Task: estimate the ωB97X-D3(BJ) result for the gas-phase proton-transfer reaction SiCl(CH3)3 + CH3CH2OH → Si(CH3)3(OCH2CH3) + HCl.
Answer: reaction entropy ΔS_r (298 K, 1 bar) -14.8 J/(mol K) and ΔZPE of reaction -10.7 kJ/mol

Task: estimate the ωB97X-D3(BJ) result for the gas-phase proton-transfer reaction SiF3NH2 + NH3 → SiF2(NH2)2 + HF.
Answer: reaction entropy ΔS_r (298 K, 1 bar) -14.0 J/(mol K) and ΔZPE of reaction -2.5 kJ/mol